crystal; symmetry; system; functional; remark; result
MoAl; -; (100)-oriented slab, thickness of about 8 Å, with substitution of the outermost Al by Si; DFT-PBEsol; -; "mean NN distance 2.579 Å; distance between the outermost atomic planes 6.009 Å; nearest-neighbour distance from a substitution site to the rest of the slab 2.568 Å"
HfTa2MoC3; R3m; -; DFT-r2SCAN; -; "cell length a 3.120 Å; lattice constant c 30.79 Å"
Ge7C; R3m; neutral Ge vacancy (site 1 of 3), under -1.6% of biaxial strain in the (111) plane, 32-atom cell, Ge-rich; PET-OMat-S (machine-learned potential); -; defect formation energy 1.06 eV
MgPdGa; P-62m; (10-10) surface, t_film = 8.5 Å; DFT-HSE06; -; computed band gap 0.00 eV
Nb3In; Pm-3n; Ir at the In position (IrIn), 1/8 substitution; DFT-r2SCAN; doubtful; energy of substitution -1.70 eV
Sr4AuGa; P4/mmm; (110) surface, t_film = 10.9 Å; DFT-PBEsol; -; "mean NN distance 3.174 Å; film thickness t from the outermost nuclear positions 8.304 Å; shortest interatomic distance d_min 3.095 Å"
ordered Mg0.5Cd0.5S0.75Se0.25; Amm2; -; rSCAN; -; orientationally averaged effective hole mass (harmonic average) 0.518 m_e
KGaH2; Cmcm; (001) surface, 9.0 Å film; r2SCAN-L; doubtful: it includes the strain energy of another functional's geometry; surface formation energy 0.54 J m⁻²
CuZnF5; C2/c; neutral F vacancy (VF) (site 1 of 3), 28-atom host supercell; HLE16; not the ground state; "total magnetic moment per cell 4.998 μ_B; maximum atom-resolved spin moment 0.881 μ_B"
Hf4Zn5GaAl6; Cm; far pair; SOGGA; doubtful: it includes the strain energy of another functional's geometry; pair interaction energy (negative = attractive) 0.025 eV
antiperovskite Ba3SnO; Pm-3m; -; DFT (LDA); -; "polycrystalline longitudinal sound velocity 3.750 km s⁻¹; aggregate shear-wave velocity VS 2.206 km s⁻¹; elastic Debye temperature θD 233.0 K"
TaIr5; Cmmm; (010) surface, t_film = 11.6 Å; DFT (LDA); -; DOS near EF (about ±0.2 eV) 0.872 states/eV per atom
ordered Mg0.2Zn0.8S0.6Te0.4; R3m; (11-20) surface, t_film = 4.0 Å; DFT-HSE06; -; electron affinity 2.77 eV
Ni6CoPt; P-6m2; -; DFT-HSE06; doubtful: the cell isn't fully relaxed; total magnetic moment per atom 1.03 Bohr magnetons per atom
Sc4ZrNi2Bi; Fmmm; Pb substituting for Bi, 1 in 4; SevenNet-l3i5 (machine-learned potential); doubtful: it relaxed to a cell whose proportions differ from the given one's by over 8%; energy of substitution 0.31 eV
ordered Ga0.75Al0.25As0.5Sb0.5; C2; neutral Ga vacancy (VGa) (site 2 of 2), 32-atom host supercell, chemical potentials taken from the elemental phases; DFT-HSE06; doubtful: it includes the strain energy of another functional's geometry; defect formation energy 3.35 eV